Formula & Space group & System & Method & Traction (at a rigid opening of 0.25 Å) [GPa] & Traction (at a rigid opening of 0.45 Å) [GPa] & Traction (at a rigid opening of 0.65 Å) [GPa] & Traction (at a rigid opening of 0.9 Å) [GPa] & Traction (at a rigid opening of 1.4 Å) [GPa] & Traction (at a rigid opening of 2.2 Å) [GPa] \\
\hline
Ir & Fm-3m & cleavage through a sheet of Ga on Ir sites in the (111) plane, 3.91 Ga per nm² or 1 per 4 primitive cells of the plane, neutral cell, cut between atomic planes 2.22 Å apart & r2SCAN meta-GGA & 34.1 & 39.3 & 36.2 & 28.4 & 14.6 & 4.23 \\